* PdO2F5 (P1), +2.4% uniaxial strain along [001], other dimensions held: LDA electronic density of states near the Fermi level (within about 0.2 eV) 0.687 states/eV per atom
* C5NbSi4 (R3m, No. 160): EV93 electronic density of states near the Fermi level (within about 0.2 eV) 0.250 states/eV per atom